Computed values

formula & case & method & remark & highest single-atom vibrational wavenumber with all other atoms frozen [cm-1] & Einstein wavenumber along the intermediate principal axis (all other atoms fixed) [cm-1] & lowest vibrational wavenumber from the single-atom partial Hessian (all other atoms frozen) [cm-1] \\
\hline
zinc-blende Si0.5Ge0.5 & F–Sn defect pair (F_i–Sn_Ge), an ordered alloy, charge +1, C1 but nearly Cs symmetry, atom: the defect's F, with 1 Si and 1 Sn as neighbours & r2SCAN meta-GGA & the defect has a further local mode, which wasn't calculated & 594 & 195 & 117 \\